DFT results

Q: What does r²SCAN+rVV10 give for rhombohedral KErS2 [No. 166] (at 300 K)?
A: The cubic forces at classical thermal displacements percent of harmonic is 20, the four phonon percent of heat carrying phonons scattering is 7 and the tunnelling percent of conductivity is 1.

Q: What does r²SCAN with spin–orbit coupling give for electrons in Ba2InGaO5 [Imma]?
A: The Seebeck coefficient at 600 K (doping 1e+18 per cm³) is -423 μV/K, the Seebeck coefficient at 600 K (doping 1e+19 per cm³) is -231 μV/K and the Seebeck coefficient at 600 K (doping 1e+20 per cm³) is -80 μV/K.

Q: What does HSE06 with spin–orbit coupling give for free carriers (electrons) in tetragonal Cu2CdSiSe4 [No. 121]?
A: The Seebeck coefficient at 300 K (doping 1e+18 per cm³) is -243 μV/K, the Seebeck coefficient at 300 K (doping 1e+19 per cm³) is -88 μV/K and the Seebeck coefficient at 300 K (doping 1e+20 per cm³) is -24 μV/K.

Task: estimate the r²SCAN result for orthorhombic Ba2Bi2O7 [No. 74] (at 300 K).
Answer: frequency below which heat is carried (50%) 40 cm-1 and frequency below which heat is carried (90%) 148 cm-1